## F-43m BeTe(110) on a Pnma Sb2Se3(100) substrate, coincidence cell 2
r²SCAN+rVV10 with HSE06 band edges results
valence band lineup (BeTe measured from Sb2Se3): 0.233 eV
conduction band lineup (BeTe measured from Sb2Se3): 1.28 eV

## I4/mmm Ba4As2O(001) on a P41212 SiO2(001) substrate
r²SCAN+rVV10 with HSE06 band edges results
valence band lineup (Ba4As2O measured from SiO2): 5.73 eV
conduction band lineup (Ba4As2O measured from SiO2): -0.694 eV

## P42/nmc Zn3P2(101) on a F-43m InP(111)B substrate, coincidence cell 3
r²SCAN+rVV10 with HSE06 band edges results
valence band lineup (Zn3P2 measured from InP): 0.319 eV
conduction band lineup (Zn3P2 measured from InP): 0.108 eV

## P42/nmc ZrO2(100) on a Fm-3m Li3Sb(110) substrate
r²SCAN+rVV10 with HSE06 band edges results
valence band lineup (ZrO2 measured from Li3Sb): -4.42 eV
conduction band lineup (ZrO2 measured from Li3Sb): 0.243 eV

## Cmcm Sr2Ta2O7(010) on a F-43m ZnSe(110) substrate
r²SCAN+rVV10 with HSE06 band edges results
valence band lineup (Sr2Ta2O7 measured from ZnSe): -2.70 eV
conduction band lineup (Sr2Ta2O7 measured from ZnSe): -0.682 eV

## Pmc21 AlGaN2(100) [wurtzite (11-20)] on a F-43m ZnS(110) substrate
r²SCAN+rVV10 with HSE06 band edges results
valence band lineup (AlGaN2 measured from ZnS): -0.0320 eV
conduction band lineup (AlGaN2 measured from ZnS): 0.953 eV

## P63mc GaN(11-20) on Fd-3m Si(110), fit 3
r²SCAN+rVV10 with HSE06 band edges results
valence band lineup (GaN measured from Si): -1.88 eV
conduction band lineup (GaN measured from Si): 0.208 eV
lab value: the interface of GaN with Si: valence band offset = 1.8 eV (in size), conduction band offset = 0.5 eV (in size)

## P42/mnm GeO2(100) on a R-3m CdCN2(01-12) substrate
r²SCAN+rVV10 with HSE06 band edges results
valence band lineup (GeO2 measured from CdCN2): -2.02 eV
conduction band lineup (GeO2 measured from CdCN2): -1.87 eV